DFT results

Crystal  System  Theory  Remark  Segregation energy from the sixth atomic layer to the second atomic layer (negative if favourable) [eV]  Segregation energy from the sixth atomic layer to the fourth atomic layer (negative if favourable) [eV]
clean (0001) face of AlN in the (2×2) aluminum-adatom phase  neutral Sb atom on N's site, 1.00 nm² supercell  rev-vdW-DF2//r2SCAN+rVV10  r2SCAN+rVV10 missed its lab check; includes a rearrangement of the surface  -7.93  -1.07
bare GaAs(110)  neutral Ge atom on Ga's site, 1.35 nm² surface cell  HSE06-D3(BJ)//r2SCAN+rVV10  r2SCAN+rVV10 missed its lab check; its electronic state is in doubt  -0.33  -0.10